Calculated properties

Compound	Symmetry	System	Theory	Remark	Result	expt.
Co$_{8}$Ga$_{4}$Mn$_{3}$Ti	Pm-3m	-	DFT-PBEsol	-	net magnetization 0.8 μB per atom	-
ordered GaAs$_{0.375}$Sb$_{0.625}$	P3m1	-	DFT-r2SCAN	-	atomic volume 27 Å^3/atom	-
AgGaS$_{2}$	P3m1	at the lattice parameters of AgAlS$_{2}$	DFT-r2SCAN	-	bulk modulus B$_{0}$ 92 GPa	unstrained AgGaS2 (chalcopyrite, I-42d): bulk modulus = 67 GPa
C15 HfW2	Fd-3m	-	DFT-PBEsol	without LO-TO splitting	ω$_{max}$(Γ) 276 cm⁻¹	-
CrRh$_{6}$Ru$_{2}$	C2/m	+1.2% equibiaxial strain in (001)	HSEsol	-	density of states within about 0.2 eV of the Fermi energy 0.748 states/eV per atom; strain energy per atom 7.429 meV atom⁻¹; mean in-plane stress σ$_{∥}$ (positive = tensile) 7.393 GPa	-
Cu$_{2}$SnTe$_{3}$	Imm2	+1% equibiaxial strain in (010)	DFT-HSE06	doubtful	theoretical band gap E$_{g}$ 0.3 eV	-
Cl$_{4}$H$_{2}$Si$_{2}$	P2$_{1}$/c	4 GPa	BLYP+D3(BJ)	-	lowest optical phonon frequency at Γ (imaginary shown as negative) 61.11 cm⁻¹	-
Sn$_{2}$Ta	P6$_{2}$22	-	DFT (LDA)	-	density of states within about 0.2 eV of the Fermi energy 0.509 states/eV per atom	-
Co$_{8}$IrNi	P3m1	-	DFT-r2SCAN	-	net magnetization 1.5 μB per atom	-
Cu$_{7}$Si$_{2}$	P-3m1	-	DFT-PBEsol	-	theoretical band gap E$_{g}$ 0.0 eV	-
Ba$_{6}$MoO$_{12}$W	R-3	-2% equibiaxial strain in (10-10)	DFT-r2SCAN	doubtful	electron band mass 1.62 m_0	-
Cs2CrClBr5	I4mm	-	vdW-DF-cx	-	atomic volume 31 Å^3/atom	-
Ag$_{6}$CaGa$_{2}$	P4/mmm	-	DFT-HSE06	doubtful: the k-mesh, or the interpolation on it, may be too coarse	density of states within about 0.2 eV of the Fermi energy 0.252 states/eV per atom	-
Ag$_{8}$Cu$_{2}$Mn	C2/m	-	PET-OMat-S (machine-learned potential)	without LO-TO splitting	ω$_{max}$(Γ) 174 cm⁻¹	-
Fe5Al4Si	P4/mmm	-	PET-OMat-S (machine-learned potential)	without LO-TO splitting	ω$_{max}$(Γ) 363 cm⁻¹	-
TaCo2Al	Fm-3m	-1% biaxial strain in the (001) plane	PBEsol+DMFT	-	theoretical band gap E$_{g}$ 0.0 eV	-
Hf$_{2}$S$_{2}$Se$_{4}$V	P-3m1	-0.8% [0001] uniaxial strain	HSE06+D3(BJ)	doubtful	theoretical band gap E$_{g}$ 0.3 eV	-
Sn$_{2}$Te$_{6}$Zr	P-3m1	-	r2SCAN+rVV10	doubtful: it includes the strain energy of another functional's geometry	formation enthalpy -0.4 eV atom⁻¹	-
AsAuSr	P-6m2	-	DFT (LDA)	-	formation enthalpy -0.9 eV atom⁻¹	-
C10H8As3O6V	C2	-	HSE06+D3	doubtful: it relaxed to a cell whose proportions differ from the given one's by over 8%	theoretical band gap E$_{g}$ 2.9 eV	-
C$_{5}$FeO$_{5}$	C2/c	1 GPa	HSE06+D3	-	theoretical E$_{g}$ (direct) 4.867 eV	-
C$_{4}$GeSi$_{4}$Sn	I-4	-	DFT-r2SCAN	-	Debye characteristic temperature from elastic data 762.7 K	-
Fe2C	I4/mcm	at 12 GPa	DFT (LDA)	-	density of states within about 0.2 eV of the Fermi energy 1.284 states/eV per atom; spin polarisation of the electronic states near the Fermi level 12.22 %; maximum local spin moment 0.946 Bohr magnetons	-
CCrHfZr	P-6m2	-	SevenNet-l3i5 (machine-learned potential)	-	G$_{H}$ 37.41 GPa; Hill-averaged Young's modulus 102.9 GPa; stiffness matrix element C11 205.6 GPa; stiffness matrix element C12 103.2 GPa; stiffness matrix element C13 115.1 GPa; stiffness matrix element C33 160.7 GPa	-